Computed values

| Compound | Space group | Functional | Magnetic moment per atom [μB per atom] |
|---|---|---|---|
| orthorhombic calcium tin oxide | - | r²SCAN | 0.0 |
| In₃Zr₅ | P6₃/mcm, hexagonal | r²SCAN | 0.0 |
| Ac2Hg5 | Cmcm | r²SCAN | 0.0 |
| Co₄Ge₂Si₂Zr₃ | Immm, orthorhombic | PBEsol | 0.0 |
| Ba2HfO4 | I4/mmm | r²SCANh | 0.0 |
| cubic BZO | Pm-3m, cubic | r²SCAN | 0.0 |
| CaCr₂O₄ (calcium chromite) | Pnma, orthorhombic | r²SCAN | 0.0 |
| alpha-aluminium oxide | - | r²SCAN | 0.0 |